Formula  System  Method  Remark  Result
HCl-induced rupture of the Zn–O bond of Zn(OH)(H2O)2–OSn(OH)3 in aqueous medium (cluster representing an oxide of In, Ga, Zn or Sn, like IGZO or ITO)  3 further explicit waters, etchant at 1 mol/L, its parts already together, a path on which the metal first binds the new group  LC-ωPBE-D3(BJ)/SMD//B3LYP-D4  this method missed its lab check; includes the metal's uptake of water; the metal may hold too few waters; forms with a further bridge, which can be much lower, were left out  Gibbs energy of the reactant complex relative to the separated reactants (25 °C) -119.5 kJ/mol; Gibbs energy of the first transition state relative to the separated reactants (Zn-Cl forms, 25 °C) -111.3 kJ/mol; Gibbs energy of the intermediate relative to the separated reactants (with the bond whole and a new group other than water on the metal, 25 °C) -148.8 kJ/mol; Gibbs energy of the second transition state relative to the separated reactants (Zn-O breaks, 25 °C) -124.1 kJ/mol; Gibbs energy of the product complex relative to the separated reactants (25 °C) -143.3 kJ/mol
aqueous cleavage of the Sn-O bond of Sn(OH)3-OIn(OH)2(H2O) (a cluster model of an oxide of In, Ga, Zn or Sn, such as IGZO or ITO) by H2O2 (keeping its O-O bond)  3 further explicit waters, etchant at 1 mol/L, a path on which the metal first binds the new group  r2SCAN-D4/SMD//B3LYP-D4  this method missed its lab check; includes the metal's uptake of water; the metal may hold too few waters; forms with a further bridge, which can be much lower, were left out  Gibbs energy of the reactant complex relative to the separated reactants (25 °C) -80.8 kJ/mol; Gibbs energy of the first transition state relative to the separated reactants (Sn-O forms, 25 °C) -73.4 kJ/mol; Gibbs energy of the first intermediate relative to the separated reactants (with the bond whole and a new group other than water on the metal, 25 °C) -103.8 kJ/mol; Gibbs energy of the second intermediate relative to the separated reactants (with the bond whole and a new group other than water on the metal, 25 °C) -108.4 kJ/mol; Gibbs energy of the third transition state relative to the separated reactants (Sn-O breaks, 25 °C) -65.2 kJ/mol; Gibbs energy of the product complex relative to the separated reactants (25 °C) -66.6 kJ/mol
cleavage of the Si–O bond by aqueous H2F3⁻ in the Si(OH)2F-OSi(OH)3 cluster model of SiO2  3 further explicit waters, etchant at 1 mol/L, associative path  r2SCAN-D4/SMD//B3LYP-D4  this method missed its lab check  Gibbs energy of the reactant complex relative to the separated reactants (25 °C) -18.5 kJ/mol; Gibbs energy of the first transition state relative to the separated reactants (Si-F forms and 2 H transfers, 25 °C) 5.4 kJ/mol; Gibbs energy of the first intermediate relative to the separated reactants (adduct, 25 °C) -11.9 kJ/mol; Gibbs energy of the second transition state relative to the separated reactants (H transfer, 25 °C) 7.9 kJ/mol; Gibbs energy of the second intermediate relative to the separated reactants (adduct, 25 °C) 7.4 kJ/mol; Gibbs energy of the third transition state relative to the separated reactants (Si-O breaks, 25 °C) 12.3 kJ/mol
oxidative attack of aqueous HO2⁻ on the Si–Ge bond of the SiH(GeH3)(OH)–GeH3 cluster model of SiGe  3 further explicit waters, etchant at 1 mol/L, multistep oxidation  PBE0-D3(BJ)/SMD//B3LYP-D4  this method missed its lab check  Gibbs energy of the reactant complex relative to the separated reactants (25 °C) -17.6 kJ/mol; Gibbs energy of the first transition state relative to the separated reactants (Si-O forms, 25 °C) 24.8 kJ/mol; Gibbs energy of the intermediate relative to the separated reactants (adduct, 25 °C) -0.2 kJ/mol; Gibbs energy of the second transition state relative to the separated reactants (Ge-O forms, Si-Ge breaks, O-O breaks and H transfer, 25 °C) 6.7 kJ/mol; Gibbs energy of the product complex relative to the separated reactants (25 °C) -443.6 kJ/mol
the aqueous cleavage of the Si-N bond of Si(NH2)2(OH)-NHSiH3 (a cluster model of silicon nitride) by water (helped by H2PO4⁻)  3 further explicit waters, etchant at 1 mol/L, associative path  ωB97M-V/SMD//B3LYP-D4  this method missed its lab check  Gibbs energy of the reactant complex relative to the separated reactants (25 °C) 7.0 kJ/mol; Gibbs energy of the first transition state relative to the separated reactants (Si-O forms, 25 °C) 27.5 kJ/mol; Gibbs energy of the first intermediate relative to the separated reactants (adduct, 25 °C) -31.2 kJ/mol; Gibbs energy of the second transition state relative to the separated reactants (2 H transfers, 25 °C) 7.7 kJ/mol; Gibbs energy of the second intermediate relative to the separated reactants (adduct, 25 °C) -35.8 kJ/mol; Gibbs energy of the third transition state relative to the separated reactants (Si-O forms, 25 °C) 4.2 kJ/mol
aqueous reaction in which water, with the help of ethane-1,2-diamine, splits the Si–C bond of Si(OH)3–CH3 (a cluster model of a low-dielectric-constant organosilicate)  3 further explicit waters, etchant at 1 mol/L, associative path  r2SCAN-D4/SMD//B3LYP-D4  this method missed its lab check  Gibbs energy of the reactant complex relative to the separated reactants (25 °C) 1.3 kJ/mol; Gibbs energy of the first transition state relative to the separated reactants (Si-O forms and H transfer, 25 °C) 51.5 kJ/mol; Gibbs energy of the intermediate relative to the separated reactants (adduct, 25 °C) 49.1 kJ/mol; Gibbs energy of the second transition state relative to the separated reactants (Si-C breaks and H transfer, 25 °C) 145.3 kJ/mol; Gibbs energy of the product complex relative to the separated reactants (25 °C) -98.3 kJ/mol
cleavage of the W–O bond by aqueous OH⁻ in the WO2(OH)-OWO2OH cluster model of WO3  6 further explicit waters, etchant at 1 mol/L, hydrolysis  LC-ωPBE-D3(BJ)/SMD//B3LYP-D4  this method missed its lab check; includes the metal's uptake of water; the metal may hold too few waters; forms with a further bridge, which can be much lower, were left out  Gibbs energy of the reactant complex relative to the separated reactants (25 °C) -101.8 kJ/mol; Gibbs energy of the transition state relative to the separated reactants (W-O breaks, 25 °C) -84.6 kJ/mol; Gibbs energy of the product complex relative to the separated reactants (25 °C) -91.5 kJ/mol
aqueous reaction of the F⁻ ion with SiF3-OB(OH)2 (a cluster representing borosilicate glass) that breaks the Si-O bond  3 further explicit waters, etchant at 1 mol/L, associative path  DLPNO-CCSD(T)/CBS//B3LYP-D4 plus ωB97M-V/SMD solvation  this method missed its lab check  Gibbs energy of the reactant complex relative to the separated reactants (25 °C) 15.0 kJ/mol; Gibbs energy of the first intermediate relative to the separated reactants (adduct, 25 °C) -35.4 kJ/mol; Gibbs energy of the second transition state relative to the separated reactants (Si-O forms, 25 °C) -16.0 kJ/mol; Gibbs energy of the second intermediate relative to the separated reactants (adduct, 25 °C) -26.3 kJ/mol; Gibbs energy of the third transition state relative to the separated reactants (3 H transfers, 25 °C) 15.8 kJ/mol; Gibbs energy of the third intermediate relative to the separated reactants (adduct, 25 °C) -14.7 kJ/mol